First-principles data

formula & symmetry & system & theory & remark & result \\
\hline
Sr$_9$In$_3$O$_2$ & #147 & Pb$_{In}$ center (site 1 of 2), on 1 of 9 sublattice sites & r2SCAN+SOC & - & substitution energy E$_{sub}$ -0.92 eV \\
Sr2Sc2Bi2S & I4/mmm & neutral Sr-on-Bi antisite, 35-atom cell, from the pure elements & r2SCAN+SOC & doubtful: it includes the strain energy of another functional's geometry & energy of formation 4.66 eV \\
HfCuSn & #139 & Sb$_{Sn}$ center, on 1 of 10 sublattice sites & r2SCAN+rVV10 & - & density of states N(E) averaged over approximately E$_F$ ± 0.4 eV 0.319 states/eV per atom \\
BaIrGaO6 & P312 & (11-20) surface, 10.4 Å film & DFT-HSE06 & - & conduction band minimum below the vacuum level 5.81 eV \\